First-principles data

r²SCAN+rVV10 run on RaAg6Cl8 (space group R-3, no. 148) finished: computed band gap = 2.1 eV
r²SCAN+rVV10 run on Tl3Bi2NpS6 (space group C2/m, no. 12) finished: energy of formation = -0.8 eV/atom
DFT-r2SCAN run on LaZnB5O10 (space group P2_1/c, no. 14) finished: electron density of states mass = 28 m_e, effective density of conduction states at 300 K = 3.7e+21 per cm³, distance to the next conduction band = 0.00 eV, hole mass = 15 m_e, hole density of states mass = 13 m_e, effective density of valence states at 300 K = 1.1e+21 per cm³
DFT-r2SCAN run on ZrAuSn2 (space group P4/mmm), 119Sn Mössbauer spectrum finished: isomer shift against CaSnO3 or SnO2 (Sn) = 2.20 mm/s, quadrupole splitting (Sn) = -1.68 mm/s, field gradient Vzz (Sn) = 20.3 ×10²¹ V/m², field gradient's asymmetry (Sn) = 0.03
DFT-r2SCAN run on Zr2Ti5Ni2Zn (space group P4/mbm, no. 127) finished: resistivity times mean free path along worst axis = 43.4 ×10⁻¹⁶ Ω m²
r²SCAN+rVV10 run on C7H9BrCuN (space group C2/c) finished: field gradient Vzz (N) = -6.79 ×10²¹ V/m², field gradient's asymmetry (N) = 0.25, quadrupole coupling size (N) = 3.36 MHz, highest NQR line (N) = 2.73 MHz, field gradient Vzz (Cu) = -6.17 ×10²¹ V/m², field gradient's asymmetry (Cu) = 0.31
DFT-r2SCAN run on Zn11AlSn (space group C2/m, no. 12) finished: interband ε2 (3 eV) = 7.3, interband ε2 (5 eV) = 1.6
r²SCAN+rVV10 run on PHS2 (space group Pna21) finished: electron mass (along c) = 0.86 m_e, electron mass (along a) = 2.5 m_e, electron mass (along b) = 2.8 m_e
r²SCAN+rVV10 run on Rb5AuSb2 (space group R-3m, no. 166) finished: electron mass (in the ab plane) = 0.24 m_e, electron mass (along c) = 0.21 m_e
DFT-r2SCAN run on Ca4RhP (space group P4/mmm, no. 123) finished: shear modulus = 11.7 GPa, Young's modulus = 32.2 GPa, Poisson ratio = 0.37, density = 2.99 g/cm³, hydrostatic bulk modulus = 42.5 GPa, universal anisotropy index = 21
r²SCAN+U shifted to the HSE06 gap run on SrFeO2I (space group C2/m, no. 12) finished: refractive index at long wavelengths = 1.93, electronic permittivity = 3.72, refractive index at 589 nm = 2.00, birefringence at long wavelengths = 0.107, birefringence at 589 nm = 0.124, onset of direct absorption at 1 per μm = 3.30 eV
r²SCAN+U run on SrCa2VF8 (space group P2/m, no. 10) finished: mean spins with what they induce (V) = 3 μB
r²SCAN+U+rVV10 run on orthorhombic CuGeO3 (space group Pmma, no. 51) finished: electrons per atom (filled shells, Cu 3d) = 9.2, band centre from the valence band top (filled shells, Cu 3d) = -3.15 eV, electrons per atom (filled shells, Ge 4s) = 0.5, band centre from the valence band top (filled shells, Ge 4s) = -8.05 eV, electrons per atom (filled shells, Ge 4p) = 1.0, band centre from the valence band top (filled shells, Ge 4p) = -4.98 eV
DFT-r2SCAN run on La3NiCu3 (space group Imm2, no. 44) finished: field gradient Vzz (Ni) = -5.45 ×10²¹ V/m², field gradient's asymmetry (Ni) = 0.90, quadrupole coupling size (Ni) = 21.3 MHz, highest NQR line (Ni) = 12.0 MHz
DFT-r2SCAN run on Fe3Co (space group Cmmm, no. 65) finished: mean Bader basin volume (Fe) = 11.4 Å³, mean Bader basin volume (Co) = 11.6 Å³
r²SCAN+U run on MgInPuCl6 (space group P-31c) finished: mean Bader basin volume (Mg) = 5.6 Å³, mean Bader basin volume (In) = 33.2 Å³, mean Bader basin volume (Pu) = 20.8 Å³, mean Bader basin volume (Cl) = 34.7 Å³
DFT-r2SCAN run on RaLaF5 (space group C2/c, no. 15) finished: energy of formation = -4.3 eV/atom
DFT-r2SCAN run on La2FeIrSi4 (space group Amm2, no. 38) finished: electrons per atom (filled shells, La 5d) = 2.3, band centre from the Fermi level (filled shells, La 5d) = -2.79 eV, electrons per atom (filled shells, La 4f) = 0.2, band centre from the Fermi level (filled shells, La 4f) = -2.08 eV, electrons per atom (filled shells, Fe 3d) = 6.9, band centre from the Fermi level (filled shells, Fe 3d) = -1.96 eV
DFT-r2SCAN run on AgMnSeF2 (space group P4/mmm, no. 123) finished: permittivity at 633 nm (ε1) = -0.42, permittivity at 633 nm (ε2) = 0.41
DFT-r2SCAN run on BaSr2Ge4 (space group Immm) finished: interband ε2 (0.5 eV) = 18, interband ε2 (0.75 eV) = 21, interband ε2 (1 eV) = 13, interband ε2 (1.25 eV) = 9.4, interband ε2 (1.5 eV) = 7.0, interband ε2 (2 eV) = 8.6
DFT-r2SCAN run on Sc4Pd2Ga5 (space group P2/m, no. 10) finished: electrons per atom (filled shells, Sc 3d) = 1.8, band centre from the Fermi level (filled shells, Sc 3d) = -2.07 eV, electrons per atom (filled shells, Pd 4d) = 9.2, band centre from the Fermi level (filled shells, Pd 4d) = -3.79 eV, electrons per atom (filled shells, Ga 4s) = 1.2, band centre from the Fermi level (filled shells, Ga 4s) = -6.35 eV
r²SCAN+U run on CeMgInBr6 (space group P-31c, no. 163) finished: energy of formation = -1.7 eV/atom
DFT-r2SCAN run on MgRhSb (space group Pnma, no. 62) finished: volume = 19 Å³/atom
DFT-HSE06 run on Mg(VO)2(PO4)2 (space group C2/m, no. 12) finished: computed least direct gap = 3.90 eV
DFT-r2SCAN run on AgSn2 (space group I4/mmm, no. 139) finished: width of hyperbolic range = 0.00 eV, mean interband ε2 from 800 to 2500 nm = 49
DFT-r2SCAN run on Zr4CSe5 (space group C2/m) finished: mean Bader charge (Zr) = 1.89 e, mean Bader charge (C) = -2.22 e, mean Bader charge (Se) = -1.07 e
DFT-r2SCAN run on Mg2CuAg (space group Fm-3m) finished: plasma frequency = 8.50 eV, rms Fermi velocity = 12.9 ×10⁵ m/s, resistivity times mean free path = 8.93 ×10⁻¹⁶ Ω m²
r²SCAN+rVV10 run on BaAgZnBi2 (space group I-4m2, no. 119) finished: absorption of a small sphere in water (400 to 700 nm) = 12 μm²/μm³, absorption of a small sphere in water (700 to 1350 nm) = 7.4 μm²/μm³
DFT-r2SCAN run on MgCrTeO6 (space group P-31c, no. 163) finished: quadrupole coupling size (Cr) = 13.8 MHz, highest NQR line (Cr) = 6.92 MHz, field gradient Vzz (Te) = 0.41 ×10²¹ V/m², field gradient's asymmetry (Te) = 0.00, field gradient Vzz (O) = 11.5 ×10²¹ V/m², field gradient's asymmetry (O) = 0.35
r²SCAN+rVV10 run on TiSnSe4 (space group P2/m, no. 10) finished: shear modulus = 15.2 GPa, Young's modulus = 39.8 GPa, Poisson ratio = 0.30, density = 5.41 g/cm³, hydrostatic bulk modulus = 27.6 GPa, universal anisotropy index = 4.0
r²SCAN+SOC run on CaLuIO6 (space group P-31c) finished: valence spin splitting = 0.00 meV, valence spin splitting coefficient α = 0.00 eV Å, conduction spin splitting = 0.00 meV, conduction spin splitting coefficient α = 0.00 eV Å
DFT-r2SCAN run on Sr2Cu4Ga3Ge (space group P-4m2) finished: mean Bader basin volume (Sr) = 18.2 Å³, mean Bader basin volume (Cu) = 17.6 Å³, mean Bader basin volume (Ga) = 19.6 Å³, mean Bader basin volume (Ge) = 21.4 Å³